DFT results

Crystal  Case  Functional  Remark  Atomic s spin population ρs in the PAW sphere [electrons]  p-orbital spin population in the atom's PAW sphere [electrons]  nd↑ − nd↓ in the atom's PAW sphere [electrons]
low-density amorphous structure of InGaZnO₄ at 5.24 grams per cubic centimetre  In atom (neighbours O at 2.10, 2.10, 2.16 and 2.60 Å; nearest metal Zn at 2.91 Å; 2.24 Å from the defect) with the most spin in its sphere at an O vacancy (charge +1; the missing O was bonded to 1 In and 2 Zn; nearest metals Zn at 1.7 Å, In at 2.2 Å, Zn at 2.3 Å, Zn at 3.7 Å and In at 4.0 Å)  r2SCAN  a learned potential made the glass; this form is never the stable one in HSE06  0.097  0.078  0.007